At the r²SCAN level, an P atom dissolved interstitially in amorphous WN (geometry-optimized from the largest cavities, site average) (remark: not checked against measurements; a learned potential made the glass; the glass settled further at some sites) shows a solution energy (against bulk P) of 0.70 eV.